Computed values

Calculations on Ni2Sr3Zn9 (Immm) with r²SCAN yield a Sr 4d contribution to N(EF) in states per eV per Sr atom of 0.70, a Ni 3d contribution to N(EF) in states per eV per Ni atom of 0.62 and a Zn 3d contribution to N(EF) in states per eV per Zn atom of 0.008.
Calculations on B2Rh5Sr2 (R-3m) with r²SCAN yield a Sr 4d contribution to N(EF) in states per eV per Sr atom of 0.33, a Rh 4d contribution to N(EF) in states per eV per Rh atom of 0.71 and a B 2p contribution to N(EF) in states per eV per B atom of 0.28.
Calculations on IrMg8Zn2 (Imm2) with r²SCAN yield an Ir 5d contribution to N(EF) in states per eV per Ir atom of 0.35 and a Zn 3d contribution to N(EF) in states per eV per Zn atom of 0.003.
With r²SCAN, we obtain for BiN3Sc4 (P63/mmc) a Bi 6s contribution to N(EF) in states per eV per Bi atom of 0.017, a Bi 6p contribution to N(EF) in states per eV per Bi atom of 0.31, a Sc 3d contribution to N(EF) in states per eV per Sc atom of 0.50 and a N 2p contribution to N(EF) in states per eV per N atom of 0.039.